DFT results

Ti3TaAl2N2 (P3m1) | HSE12 | density of states within about 0.4 eV of the Fermi level 0.296 states/eV per atom
MnNi2Al3, film, in (110) orientation,, about 8 Å thick | HSEsol | work function 4.83 eV
(100)-oriented WNi3 surface (I4/mmm, #139), 7.1 Å film | HISS+SOC (remark: doubtful: it includes the strain energy of another functional's geometry) | surface energy 2.93 J/m2
Cs2SnBrI3 (Immm, #71) | r2SCAN | volume 50.1 Å³/atom
Fe3PtNi4 (R-3m), neutral Pt vacancy, 32-atom cell, from the pure elements | r2SCAN | formation energy 2.48 eV
RbGaF3 (P1), neutral Cu interstitial, 30-atom cell | HSE06 | computed widest gap near the Fermi level 2.182 eV | computed gap between filled and empty levels 1.496 eV | net spin moment of the cell 1 μB | largest spin moment on one atom 0.140 μB
Zr2Ru3PdSi3 (Amm2, #38) | PET-OMAD-S (machine-learned potential) | shear modulus (Hill average) 83.88 GPa | Young's modulus (Hill average) 220.7 GPa | Poisson's ratio (Hill average) 0.316 | longitudinal speed of sound in a polycrystal 6.086 km/s | transverse speed of sound in a polycrystal 3.160 km/s | elastic Debye temperature 428.3 K
ordered CrGaSe2.5S0.5 (Cm, #8) | rev-vdW-DF2 | hole mass (harmonic mean over directions) 0.555 m_e | largest spin moment on one atom 2.919 μB | energy of mixing from CrGaSe3 and CrGaS3 in the Cmc21 structure 5.086 meV/atom
TiPt9Pd2 (P4/mmm), neutral Pt vacancy (site 1 of 4), 24-atom cell | HSE06 | density of states within about 0.4 eV of the Fermi level 0.770 states/eV per atom
Ti4NiC2 (Cmcm, #63), iron substitutional on nickel, 1 in 6 | MACE-MPA-0 (machine-learned potential) | substitution energy 0.52 eV
Y5ZrN6 (C2/m, #12), boron substitutional on nitrogen (site 1 of 2), 1 in 18 | r2SCAN | substitution energy 4.70 eV
Se2S (P1, #1), neutral selenium vacancy (site 2 of 4), 36-atom cell | DD-r2SCANH | computed widest gap near the Fermi level 2.323 eV | computed gap between filled and empty levels 2.323 eV
MgGeSn2O6 (R3, #146) | mBEEF | computed widest gap near the Fermi level 2.398 eV | computed gap between filled and empty levels 2.398 eV
(010)-oriented ordered In0.4Ga0.6P0.4Sb0.6 surface (Cm, #8), 6.4 Å film | HSE06 | computed band gap 0.79 eV
Ca2Au3InAl4 (P-4m2, #115), neutral gold vacancy (4-fold site), 30-atom cell, from the pure elements | PET-OMat-S (machine-learned potential) | formation energy 1.72 eV
(10-10)-oriented Pb3SnS4 surface (R-3m, #166), 4.8 Å film | PET-MAD-S 1.6 (machine-learned potential) | surface energy 0.28 J/m2
Ca2NH (R-3m), (11-20) surface, 10.6 Å film | r2SCAN+rVV10 | ionization energy 3.01 eV
Ba2IrO4 (I4/mmm, #139), cadmium substitutional on iridium, 1 in 5 | SOGGA | density of states within about 0.4 eV of the Fermi level 0.474 states/eV per atom
Sr2AuCu3Sn4 (C222, #21), barium substitutional on strontium, 1 in 6 | r2SCAN | substitution energy -0.03 eV
VAu (P21/m), (010) surface, 6.9 Å film | r2SCAN+SOC | surface energy 1.56 J/m2
TaSn2SSe5 (Cm), neutral Li interstitial, 27-atom cell, from the pure elements | r2SCAN+rVV10 (remark: doubtful: it includes the strain energy of another functional's geometry) | formation energy -1.92 eV
Ba4GeP (Fddd), Sb substituting for Ge, 1 in 4 | r2SCAN | density of states within about 0.4 eV of the Fermi level 0.551 states/eV per atom
ScIn2AlO6 (C2/m, #12), arsenic substitutional on oxygen (3-fold site), 1 in 24 | LDA (remark: doubtful) | computed widest gap near the Fermi level 0.311 eV
YRh4Si2 (P42/mnm, #136), aluminum substitutional on silicon, 1 in 8 | r2SCAN+SOC | density of states within about 0.4 eV of the Fermi level 0.620 states/eV per atom
CaCuAu3Al8 (C2/m, #12) | MACE-MPA-0 (machine-learned potential) | formation energy -0.31 eV/atom
(010)-oriented ordered InAs0.4Sb0.6 surface (Imm2, #44), 11.2 Å film | r2SCAN | electron affinity 4.23 eV
RbPtO6I (P312, #149) | r2SCAN | formation energy -0.80 eV/atom
stishovite (SiO2), rhenium substitutional on silicon, 1 in 16 | r2SCAN (remark: doubtful) | substitution energy 6.48 eV
Sr2Pt3AuSi4 (P-4m2, #115), mercury substitutional on gold, 1 in 4 | r2SCAN+rVV10 | substitution energy 0.82 eV
InSnBi (P3m1, #156) | TM (remark: doubtful: it includes the strain energy of another functional's geometry) | formation energy 0.00 eV/atom
ordered CdSe0.2Te0.8 (I-4m2, #119), neutral selenium-on-tellurium antisite (site 2 of 2), 30-atom cell, from the pure elements | PET-MAD-S 1.6 (machine-learned potential) | formation energy -0.31 eV
(101)-oriented Y5Ru4Ga surface (P4/mmm, #123), 13.3 Å film | WC | work function 3.13 eV